| compound | case | theory | remark | result |
|---|---|---|---|---|
| aqueous cleavage of the Ge-S bond of Ge(OH)3-SGeH3 (a cluster model of sulfur-passivated germanium) by HF with H3O⁺ | microsolvated by 3 additional H2O, c(preassociated etchant) = 1 mol/L, associative path | LC-ωPBE-D3(BJ)/SMD//B3LYP-D4 | this method missed its lab check | Δ‡G at 25 °C (greatest increase from the reactants or any preceding local minimum) 71.5 kJ/mol; decadic logarithm of the Eyring–Polanyi rate per bond in s⁻¹ at 25 °C with the pre-formed etchant complex at 1 mol dm⁻³ 0.3 |
| the aqueous cleavage of the Si-C bond of Si(CH2SiH3)2(OH)-CH2SiH3 (a cluster model of SiC or SiCO) by HF2⁻ | 3 further explicit waters, etchant at 1 mol/L, an alternative to the lowest path found, dissociative path | ωB97M-V/C-PCM//B3LYP-D4 | this method missed its lab check; rough, as a constrained structure stands in for a saddle | Δ‡G at 25 °C (greatest increase from the reactants or any preceding local minimum) 180.4 kJ/mol |
| Ge–Ge bond scission by HF₂⁻ in water for the germanium model cluster GeH(OH)₂–GeH₃ | 3 additional explicit H₂O, etchant at 1 mol L⁻¹, associative reaction path | PBE0-D3(BJ)/SMD//B3LYP-D4 | this method missed its lab check; ωB97M-V's barriers for Ge and SiGe are far above those from measured etch rates | Δ‡G at 25 °C (greatest increase from the reactants or any preceding local minimum) 121.0 kJ/mol; log10 of the per-bond transition state theory rate in s⁻¹ at 25 °C in 1 M etchant -8.4 |
| neutral aqueous hydrolysis of SiF₃-H at the Si–H bond | associative reaction in pure water with 3 more waters included explicitly, alternative to the lowest route found | PBE0-D3(BJ)/SMD//B3LYP-D4 | this method missed its lab check; rough, as a constrained structure stands in for a saddle | Δ‡G at 25 °C (greatest increase from the reactants or any preceding local minimum) 59.1 kJ/mol |
| HF attack on a GeH₃-SnH₃ cluster representing GeSn with Ge–Sn bond rupture in aqueous medium | 1 M etchant, 3 more waters treated explicitly, direct channel with no intermediate adduct, distinct from the lowest-lying path found | DLPNO-CCSD(T)/CBS//B3LYP-D4 plus ωB97M-V/SMD solvation | this method missed its lab check; rough, as a constrained structure stands in for a saddle | Δ‡G at 25 °C (greatest increase from the reactants or any preceding local minimum) 160.4 kJ/mol |
| the aqueous cleavage of the Ge-H bond of GeH(SiH3)2-H (a cluster model of SiGe) by F⁻ | 3 further explicit waters, etchant at 1 mol/L, direct path with no adduct | PBE0-D3(BJ)/SMD//B3LYP-D4 | this method missed its lab check; ωB97M-V's barriers for Ge and SiGe are far above those from measured etch rates | Δ‡G at 25 °C (greatest increase from the reactants or any preceding local minimum) 185.5 kJ/mol; log10 of the per-bond transition state theory rate in s⁻¹ at 25 °C in 1 M etchant -19.7 |
| oxidative attack of the aqueous HO₂⁻ ion on the Ge–Si bond of Ge(OSiH₃)(SiH₃)₂-SiH₃ (a model cluster for SiGe covered by its native oxide) | 3 additional explicit water molecules, 1 M etchant, stepwise oxidation, alternative to the lowest pathway found | LC-ωPBE-D3(BJ)/SMD//B3LYP-D4 | this method missed its lab check; the vibrations don't confirm a saddle; ωB97M-V's barriers for Ge and SiGe are far above those from measured etch rates | Δ‡G at 25 °C (greatest increase from the reactants or any preceding local minimum) 52.9 kJ/mol |
| aqueous reaction between the F⁻ anion and Si(OH)₃-CH₂SiH₃ (a cluster analogue of SiC or SiCO) that breaks the Si–C linkage | 6 additional explicit H₂O, etchant at 1 mol L⁻¹, associative reaction path | r2SCAN-D4/SMD//B3LYP-D4 | this method missed its lab check | Δ‡G at 25 °C (greatest increase from the reactants or any preceding local minimum) 132.7 kJ/mol; log10 of the per-bond transition state theory rate in s⁻¹ at 25 °C in 1 M etchant -10.5 |
| the aqueous cleavage of the Si-N bond of Si(NHSiH3)2(NH2)-NH2 (a cluster model of silicon nitride) by HF2⁻ | 3 further explicit waters, etchant at 1 mol/L, associative path | LC-ωPBE-D3(BJ)/SMD//B3LYP-D4 | this method missed its lab check; ωB97M-V's Si-N barriers are far below those from measured etch rates | Δ‡G at 25 °C (greatest increase from the reactants or any preceding local minimum) 35.6 kJ/mol; log10 of the per-bond transition state theory rate in s⁻¹ at 25 °C in 1 M etchant 6.6 |
| GeHF₂-GeH₃ + CH3COOOH reaction (aqueous Ge-Ge oxidation, cluster model of Ge) | 3 more waters included explicitly, 1 mol dm⁻³ etchant, oxidation proceeds stepwise | LC-ωPBE-D3(BJ)/SMD//B3LYP-D4 | this method missed its lab check; ωB97M-V's barriers for Ge and SiGe are far above those from measured etch rates | Δ‡G at 25 °C (greatest increase from the reactants or any preceding local minimum) 137.4 kJ/mol; log10 of the per-bond transition state theory rate in s⁻¹ at 25 °C in 1 M etchant -11.3 |
| F⁻ attack on a Ge(OH)₃-SiH₃ cluster representing SiGe with Ge–Si bond rupture in aqueous medium | 3 additional explicit H₂O, etchant at 1 mol L⁻¹, associative reaction path | LC-ωPBE-D3(BJ)/SMD//B3LYP-D4 | this method missed its lab check; ωB97M-V's barriers for Ge and SiGe are far above those from measured etch rates | Δ‡G at 25 °C (greatest increase from the reactants or any preceding local minimum) 160.1 kJ/mol; log10 of the per-bond transition state theory rate in s⁻¹ at 25 °C in 1 M etchant -15.3 |
| aqueous-phase attack of the OH⁻ ion that cleaves the Si–N bond of SiH(OH)₂-NHSiH₃ (a cluster representing silicon nitride) | 3 extra explicit H2O, [etchant] = 1 M, associative alternative to the lowest pathway found | ωB97M-V/C-PCM//B3LYP-D4 | this method missed its lab check; ωB97M-V's Si-N barriers are far below those from measured etch rates | Δ‡G at 25 °C (greatest increase from the reactants or any preceding local minimum) 49.3 kJ/mol |
| Ge–H oxidation reaction between the germanium model cluster Ge(GeH₃)₂F-H and H₂O₂ in water | 3 more waters included explicitly, 1 mol dm⁻³ etchant, oxidation proceeds stepwise | PBE0-D3(BJ)/SMD//B3LYP-D4 | this method missed its lab check; ωB97M-V's barriers for Ge and SiGe are far above those from measured etch rates | Δ‡G at 25 °C (greatest increase from the reactants or any preceding local minimum) 132.5 kJ/mol; log10 of the per-bond transition state theory rate in s⁻¹ at 25 °C in 1 M etchant -10.4 |
| Ge-Si bond oxidation in an aqueous medium with H₂O₂ as the oxidizing agent (SiGe represented by a GeH(SiH₃)F-SiH₃ cluster) | 3 more waters included explicitly, 1 mol dm⁻³ etchant, oxidation proceeds stepwise | r2SCAN-D4/SMD//B3LYP-D4 | this method missed its lab check; ωB97M-V's barriers for Ge and SiGe are far above those from measured etch rates | Δ‡G at 25 °C (greatest increase from the reactants or any preceding local minimum) 86.4 kJ/mol; log10 of the per-bond transition state theory rate in s⁻¹ at 25 °C in 1 M etchant -2.3 |
| the aqueous cleavage of the Ti-O bond of Ti(OH)3-OTi(OH)3 (a cluster model of TiO2) by H3PO4 | 3 further explicit waters, etchant at 1 mol/L, an alternative to the lowest path found, a path on which the metal first binds the new group | ωB97M-V/SMD//B3LYP-D4 | this method missed its lab check; the metal has fewer neighbors than in many solids, so may react far more easily than its film; the metal may hold too few waters; ωB97M-V's barriers on metals are below measured ones; forms with a further bridge, which can be much lower, were left out | Δ‡G at 25 °C (greatest increase from the reactants or any preceding local minimum) 52.3 kJ/mol |
| aqueous-phase attack of the OH⁻ ion that cleaves the Si–N bond of SiF₃-NHSiH₃ (a cluster representing silicon nitride) | 3 extra explicit H2O, [etchant] = 1 M, associative alternative to the lowest pathway found | ωB97M-V/SMD//B3LYP-D4 | this method missed its lab check; ωB97M-V's Si-N barriers are far below those from measured etch rates | Δ‡G at 25 °C (greatest increase from the reactants or any preceding local minimum) 68.0 kJ/mol |